Calculated properties

According to WC, FePdNi2B2 (Fmm2) (remark: not the ground state) has a magnetic moment of 0.36 μB per atom.
According to PBEsol+SOC, Lu₂FeZnO₆ (R3̄) has a magnetic moment of 0.20 μB per atom.
According to r2SCAN+D3(BJ), TiPt₂Se₄Te₂ (P3̄m1) (+2% strain applied along the [112̄0] axis) has a magnetic moment of 0.03 μB per atom.
According to r2SCAN, MnFe3 (P63/mmc) has a magnetic moment of 3.08 μB per atom.